Simulation summary

At the HSE06 hybrid DFT level, interstitial hafnium diffusion in wurtzite beryllium monoxide (path: the lowest for long-range travel within one plane, charge +2) (remark: a rival form or path lies close; not checked against measurements) shows a lowest principal component of the activation elastic dipole tensor, transition state minus the orientation average of the ground state (positive if the crystal expands) of -2.4 eV, a middle eigenvalue of ΔP = P_saddle − ⟨P_ground state⟩, with ⟨ ⟩ the average over orientations (positive for lattice expansion) of -1.3 eV and a highest principal value of the activation elastic dipole tensor (saddle point minus orientation-averaged ground state, positive for expansion) of 20.4 eV. According to r2SCAN + T-matrix and Boltzmann transport, palladium at an interstitial site in diamond cubic elemental silicon (space group Fd-3m, No. 227) (neutral point defects, number density 1·10²⁰ cm⁻³) (remark: this method missed its lab check; rough, as an atom is too loosely held to be harmonic) has a lattice thermal conductivity (LTC) at T = 200 K of 77.8 W/m·K, a lattice thermal conductivity (LTC) at T = 400 K of 51.5 W/m·K and a lattice thermal conductivity (LTC) at T = 600 K of 38.6 W/m·K. At the r2SCAN+rVV10 on rev-vdW-DF2 geometries level, an ordered monolayer of the thiol C12H10S (R-SH → RS* + ½ H2, R = biphenyl-4-yl) on Co(0001) (clean surface) (4.76 molecules/nm², 2 per cell) (remark: this kind of calculation missed its lab check; such changes were mostly too negative) shows a work function shift ΔΦ on coating of -1.89 eV. At the RPBE on r2SCAN geometries level, Y on Al's site in Ru2Al3 (space group I4/mmm) (the lowest of the inequivalent sites, rich limits set by the pure elements or spontaneous vacancies, ignoring other compounds) (remark: not checked against measurements) shows a dissolution energy of Y from bulk Y (Ru-rich) of 0.26 eV and a dissolution energy of Y from bulk Y (Al-rich) of 1.38 eV.